First-principles data

Crystal & Symmetry & Case & Theory & Remark & Result \\
\hline
Co4 Fe1 Pt1 & #25 & - & PBEsol+DMFT & - & largest persistent d-electron local moment in the paramagnet 2.074 μB; largest instantaneous d-shell magnetic moment 2.527 μB \\
Fe3 Ir4 & #139 & - & PBEsol+DMFT & - & largest persistent d-electron local moment in the paramagnet 1.374 μB; largest instantaneous d-shell magnetic moment 2.208 μB; quasiparticle mass renormalization 2.405 \\
Al2 C1 Ir1 Ni4 Ru1 & #123 & uniaxially strained by +3.6% along [110] & PBEsol+DMFT & - & largest persistent d-electron local moment in the paramagnet 0.130 μB; largest instantaneous d-shell magnetic moment 1.490 μB; quasiparticle mass renormalization 1.318 \\
C2 N2 Ti1 W3 & #156 & - & PBEsol+DMFT & - & largest persistent d-electron local moment in the paramagnet 0.177 μB; largest instantaneous d-shell magnetic moment 1.519 μB; quasiparticle mass renormalization 1.125 \\
Ag2 Fe1 Ge1 Se4 & #31 & - & PBEsol+DMFT & not the ground state & largest persistent d-electron local moment in the paramagnet 3.798 μB; largest instantaneous d-shell magnetic moment 3.855 μB \\
Ni12AlAgCu2 & P-1 & - & PBEsol+DMFT & - & largest persistent d-electron local moment in the paramagnet 0.306 μB; largest instantaneous d-shell magnetic moment 1.019 μB; quasiparticle mass renormalization 2.135 \\
Mn2CuCd & F-43m & on the lattice of Mn2CuIn & PBEsol+DMFT & - & largest persistent d-electron local moment in the paramagnet 3.441 μB; largest instantaneous d-shell magnetic moment 3.594 μB \\
Co4 In1 Ni1 Se8 & #216 & - & PBEsol+DMFT & - & largest persistent d-electron local moment in the paramagnet 0.285 μB; largest instantaneous d-shell magnetic moment 1.317 μB; quasiparticle mass renormalization 1.380 \\
Ge2 Mo1 Zr2 & #127 & (100) plane strained biaxially by +3% & PBEsol+DMFT & - & largest persistent d-electron local moment in the paramagnet 0.069 μB; largest instantaneous d-shell magnetic moment 1.743 μB; quasiparticle mass renormalization 1.061 \\
MnCr2SiSe6 & R3 & - & PBEsol+DMFT & - & largest persistent d-electron local moment in the paramagnet 4.367 μB; largest instantaneous d-shell magnetic moment 4.423 μB \\
Hf1 Nb1 S8 Sn2 & #12 & - & PBEsol+DMFT & - & largest persistent d-electron local moment in the paramagnet 0.300 μB; largest instantaneous d-shell magnetic moment 1.655 μB; quasiparticle mass renormalization 1.153 \\
Fe6 In2 Sb1 Sn1 & #187 & in the Pd6In2SnSb lattice & PBEsol+DMFT & - & largest persistent d-electron local moment in the paramagnet 2.506 μB; largest instantaneous d-shell magnetic moment 2.716 μB \\